DFT results

Crystal & Case & Theory & Remark & Shortest pseudocubic lattice parameter [Å] & Intermediate-length cell edge in the pseudocubic setting [Å] & Longest edge of the pseudocubic cell [Å] \\
\hline
Y-doped antipolar orthorhombic Pbca HfO2 with 12.5% Y on the cation sites and 3.12% charge-compensating O vacancies on the O sites & in-plane cell vectors of the polar phase's (001) plane scaled by 0% biaxial strain, own orientation of lowest energy, one special quasi-random Hf28Y4O62 cell & GGA-PBEsol & not checked against measurements & 5.055 & 5.100 & 5.239 \\
monoclinic (P21/c) HfO2 with Y on 3.12% of the cation sites and P on 3.12% of the cation sites & stress-free, one quasi-random Hf30YPO64 cell & GGA-PBEsol & not checked against measurements & 5.114 & 5.170 & 5.324 \\
P42/nmc tetragonal ZrO2:(Y,Cl), Y on 6.25% of cation sites, Cl on 3.12% of anion sites & zero external stress, random alloy modelled by one Zr30Y2O62Cl2 SQS & HSE & not checked against measurements; the tetragonal cell is distorted, and is tetragonal only on average & 5.143 & 5.157 & 5.306 \\
O-deficient, Gd-doped monoclinic Hf0.75Zr0.25O2 (P21/c), 6.25% of cation sites holding Gd and 1.56% of O sites empty for charge neutrality & zero external stress, random alloy modelled by one Hf23Zr7Gd2O63 SQS & r2SCAN+rVV10 & not checked against measurements & 5.142 & 5.202 & 5.306 \\
cation-anion co-doped Hf0.5Zr0.5O2 (Ta on 12.5% of metal sites, N on 6.25% of anion sites) in the antipolar orthorhombic Pbca phase & zero external stress, random alloy modelled by one Hf14Zr14Ta4O60N4 SQS & GGA-PBEsol & not checked against measurements & 4.988 & 5.052 & 5.217 \\
N:HfO2 (antipolar Pbca, N on 3.12% of anion sites, compensating V_O on 1.56% of O sites) & epitaxially matched to polar-phase (001) at -2% in-plane biaxial strain, oriented to minimize its own energy, Hf32O61N2 cell & r²SCAN & not checked against measurements & 4.931 & 5.138 & 5.242 \\
Nd-doped antipolar orthorhombic Pbca HfO2 with 6.25% Nd on the cation sites and 1.56% charge-compensating O vacancies on the O sites & in-plane cell vectors of the polar phase's (111) plane scaled by +2% biaxial strain, own orientation of lowest energy, one special quasi-random Hf30Nd2O63 cell & DFT-LDA & not checked against measurements & 5.046 & 5.056 & 5.232 \\
Ca-doped antipolar orthorhombic Pbca HfO2 with 6.25% Ca on the cation sites and 3.12% charge-compensating O vacancies on the O sites & in-plane cell vectors of the polar phase's (111) plane scaled by 0% biaxial strain, own orientation of lowest energy, one special quasi-random Hf30Ca2O62 cell & r2SCAN+rVV10 & not checked against measurements & 5.001 & 5.089 & 5.240 \\
tetragonal (P42/nmc) Hf0.5Zr0.5O2 with Y on 3.12% of the cation sites and F on 1.56% of the anion sites & stress-free, one quasi-random Zr16Hf15YO63F cell & GGA-PBEsol & not checked against measurements & 5.067 & 5.068 & 5.181 \\